Calculated properties

TiNbGe(100) [I4/mmm, No. 139], thickness t = 11.2 Å; DFT-LDA; density of states within about 0.2 eV of the Fermi level: 0.965 states/eV per atom
Au3GaSn [P21/m], (001) surface, 8.6 Å film; r²SCAN+SOC; density of states within about 0.2 eV of the Fermi level: 0.396 states/eV per atom
Fe(111) [Fm-3m, No. 225], thickness t = 7.9 Å; r2SCAN meta-GGA; density of states within about 0.2 eV of the Fermi level: 0.991 states/eV per atom; spin polarisation near the Fermi level: -68.45 %
Ti6Bi2P, thin (10-10)-oriented layer, ~12 Å thick, indexed on the ordered crystal's axes, outermost Ti replaced by Ta; r2SCAN meta-GGA; density of states within about 0.2 eV of the Fermi level: 0.720 states/eV per atom
MoMn2Al, thin (110)-oriented layer, ≈8 Å thick, Al → Sn substitution at the outermost Al sites; DFT (PBEsol); density of states within about 0.2 eV of the Fermi level: 0.901 states/eV per atom; spin polarisation near the Fermi level: -45.03 %; largest spin moment on one atom: 1.710 μB
Ti5Te4(101) [I4/m, No. 87], thickness t = 13.8 Å; HSE06 hybrid DFT; density of states within about 0.2 eV of the Fermi level: 0.527 states/eV per atom
LaNi2Ga, thin (10-10)-oriented layer, ~11 Å thick, indexed on the ordered crystal's axes, outermost La replaced by Y; HSE06 hybrid DFT; density of states within about 0.2 eV of the Fermi level: 0.536 states/eV per atom
MgIn2(10-10) [P-62m, No. 189], thickness t = 14.5 Å; DFT (PBEsol) (remark: doubtful); density of states within about 0.2 eV of the Fermi level: 0.460 states/eV per atom
V2CuGa(010) [P2_1/m, No. 11], thickness t = 9.4 Å; r²SCAN+SOC; density of states within about 0.2 eV of the Fermi level: 0.669 states/eV per atom
Ta3W2Mo [P2/m, No. 10]; r²SCAN+SOC; density of states within about 0.2 eV of the Fermi level: 0.728 states/eV per atom
Pd2AuAg2In2 [C2/m, No. 12]; WC; density of states within about 0.2 eV of the Fermi level: 0.330 states/eV per atom
CoNi2Al2(001) [I4/mmm, No. 139], thickness t = 7.2 Å; DFT-LDA; density of states within about 0.2 eV of the Fermi level: 0.654 states/eV per atom
La2AgCu(110) [Pmc2_1, No. 26], thickness t = 7.3 Å; BEEF-vdW; density of states within about 0.2 eV of the Fermi level: 1.222 states/eV per atom
Ta4Mo, thin (100)-oriented layer, ≈11-Å-thick layer, film plane {210} in the underlying cubic frame, outermost Ta exchanged for Zr; WC; density of states within about 0.2 eV of the Fermi level: 1.174 states/eV per atom
Mn2Fe3Co2, (110) film, about 11 Å thick (on the ordered crystal's own axes), with Pd for the outermost Co; r2SCAN meta-GGA; density of states within about 0.2 eV of the Fermi level: 0.524 states/eV per atom; spin polarisation near the Fermi level: -43.23 %; largest spin moment on one atom: 3.877 μB
L10 VPt(110), thickness t = 9.4 Å; DFT (PBEsol); density of states within about 0.2 eV of the Fermi level: 1.069 states/eV per atom